First-principles data

## rock-salt BaO, Schottky pair
RPA+ on r2SCAN's orbitals results
remark: not checked against measurements
unbound formation energy (fully charged constituents): 3.44 eV